We ran r²SCAN on Au$_2$MgO$_{16}$S$_4$ (space group Fdd2, orthorhombic) and found that its maximum polar-mode LO frequency ω$_{LO}$ is 1355 cm^-1.

When CuF$_5$PdRb (space group Pnma, orthorhombic) is calculated with r2SCAN and HSE06, the maximum polar-mode LO frequency ω$_{LO}$ is 579 cm^-1.

When Au$_2$BaP$_4$ (space group Fddd, orthorhombic) is calculated with r²SCAN, the maximum polar-mode LO frequency ω$_{LO}$ is 430 cm^-1.

When BiCs$_3$Se$_3$ (space group P2$_1$3, cubic) is calculated with r2SCAN and r2SCAN+rVV10, the maximum polar-mode LO frequency ω$_{LO}$ is 198 cm^-1.

We ran r2SCAN+U and HSE06 on O$_7$V$_2$Y$_2$ (space group P-1, triclinic) and found that its maximum polar-mode LO frequency ω$_{LO}$ is 888 cm^-1.

We ran r²SCAN on BiNbO$_4$ (space group C2/c, monoclinic) and found that its maximum polar-mode LO frequency ω$_{LO}$ is 790 cm^-1.

When InO$_4$V-I is calculated with r²SCAN, the maximum polar-mode LO frequency ω$_{LO}$ is 1054 cm^-1.

When inverse spinel CuFe$_2$O$_4$ (space group Imma, orthorhombic) is calculated with r2SCAN+U and HSE06, the maximum polar-mode LO frequency ω$_{LO}$ is 719 cm^-1.

We ran r²SCAN on AgC$_2$O$_6$Y (space group C2/c, monoclinic) and found that its maximum polar-mode LO frequency ω$_{LO}$ is 1631 cm^-1.

When Ga$_2$Mg$_2$N$_4$Sr (space group Cm, monoclinic) is calculated with r²SCAN, the maximum polar-mode LO frequency ω$_{LO}$ is 737 cm^-1.

We ran r²SCAN on AlPt$_2$SbTi$_2$ (space group I-42d, tetragonal) and found that its maximum polar-mode LO frequency ω$_{LO}$ is 338 cm^-1.

When Ca$_4$MgTe$_5$ (space group R-3m, rhombohedral) is calculated with r2SCAN and r2SCAN+rVV10, the maximum polar-mode LO frequency ω$_{LO}$ is 246 cm^-1.

We ran r2SCAN+U and HSE06 on CuMnO$_6$Sr$_3$ (space group C2/c, monoclinic) and found that its maximum polar-mode LO frequency ω$_{LO}$ is 638 cm^-1.

When CsHf2(AsO4)3 (space group R-3c) is calculated with r²SCAN, the maximum polar-mode LO frequency ω$_{LO}$ is 1003 cm^-1.

When Ba$_2$GeP$_2$ (space group P2$_1$/c, monoclinic) is calculated with r2SCAN and r2SCAN+rVV10, the maximum polar-mode LO frequency ω$_{LO}$ is 392 cm^-1.

We ran r²SCAN on Li2CeN2 (space group P-3m1) and found that its maximum polar-mode LO frequency ω$_{LO}$ is 637 cm^-1.

We ran r2SCAN+U and HSE06 on F$_6$MnNi$_2$ (space group P-31m, trigonal) and found that its maximum polar-mode LO frequency ω$_{LO}$ is 517 cm^-1.

We ran r2SCAN+U and HSE06 on BMn$_2$O$_4$ (space group P2$_1$/c, monoclinic) and found that its maximum polar-mode LO frequency ω$_{LO}$ is 1406 cm^-1.

We ran r2SCAN+U and HSE06 on PbCrO(BO3) (space group Pnma) and found that its maximum polar-mode LO frequency ω$_{LO}$ is 1332 cm^-1.

We ran r2SCAN+U and HSE06 on cubic B$_7$ClCr$_3$O$_{13}$ boracite and found that its maximum polar-mode LO frequency ω$_{LO}$ is 1261 cm^-1.

When CsP$_2$S$_7$V (space group C2, monoclinic) is calculated with r2SCAN and HSE06, the maximum polar-mode LO frequency ω$_{LO}$ is 625 cm^-1.

When B$_2$S$_4$Sr (space group P2$_1$/c, monoclinic) is calculated with r²SCAN, the maximum polar-mode LO frequency ω$_{LO}$ is 791 cm^-1.

We ran r2SCAN and HSE06 on Ca5AgO6 (space group C2/m) and found that its maximum polar-mode LO frequency ω$_{LO}$ is 538 cm^-1.

We ran r2SCAN+U and HSE06 on CaMnO$_4$Sn (space group Imma, orthorhombic) and found that its maximum polar-mode LO frequency ω$_{LO}$ is 676 cm^-1.

When CaHfO$_3$ (space group Imma, orthorhombic) is calculated with r²SCAN, the maximum polar-mode LO frequency ω$_{LO}$ is 743 cm^-1.

When Cu$_3$LaS$_3$ (space group P-31m, trigonal) is calculated with r²SCAN, the maximum polar-mode LO frequency ω$_{LO}$ is 303 cm^-1.

When MgO$_6$SiTe (space group P-31c, trigonal) is calculated with r²SCAN, the maximum polar-mode LO frequency ω$_{LO}$ is 836 cm^-1.

When BiClO$_3$Se (space group P2$_1$2$_1$2$_1$, orthorhombic) is calculated with r²SCAN, the maximum polar-mode LO frequency ω$_{LO}$ is 809 cm^-1.

We ran r²SCAN on KLi$_4$NbO$_5$ (space group P-1, triclinic) and found that its maximum polar-mode LO frequency ω$_{LO}$ is 816 cm^-1.

We ran r2SCAN+U and HSE06 on SrMn(SeO4)2 (space group R-3) and found that its maximum polar-mode LO frequency ω$_{LO}$ is 914 cm^-1.

When α-V2O5 (space group Pmmn) is calculated with r2SCAN and r2SCAN+rVV10, the maximum polar-mode LO frequency ω$_{LO}$ is 1104 cm^-1.

When Ag$_2$O$_3$S (space group P2$_1$/c, monoclinic) is calculated with r²SCAN, the maximum polar-mode LO frequency ω$_{LO}$ is 1031 cm^-1.